{"formula": "Bi₂NaRb₄Cs", "sg": "No. 187", "xc": "r2SCAN+rVV10", "wavelength of the reflectance dip [nm]": 510, "reflectance at the dip [%]": 21}
{"formula": "CuCaSr", "sg": "No. 12", "xc": "r2SCAN meta-GGA", "nearest-neighbour spacing d(Cu–Cu) [Å]": 2.52, "nearest-neighbour Ca–Cu distance [Å]": 3.07, "nearest-neighbour Sr–Cu distance [Å]": 3.14}